With DD-PBE0 on HSE06 geometries, we obtain for the Si–Li complex (Si(Ga)–Li(Zn)) in ZnGaInO4 in #10 (Ga and Zn ordered in rows, charge +1, spin 1/2, about C1 symmetry, nucleus: Li with 4 O at 1.92 to 2.11 Å, part of the defect, 2.02 Å from the atom with the most spin) an isotropic ⁷Li hyperfine coupling a of -3.03 MHz, an axial ⁷Li hyperfine coupling b (A∥ = a + 2b) of 2.57 MHz, a quadrupole coupling eQVzz/h of ⁷Li of 0.14 MHz and a net spin on the atom (in its Voronoi cell) of -0.005 electrons.